First-principles data

When orthorhombic CTe₂ in Pbcn, no. 60 is calculated with DFT (LDA), the calculated electronic band gap is 0.2 eV. We ran WC on tetragonal CaAgTe₂ in P4/mmm, no. 123 and found that its volume is 28 Å3/atom.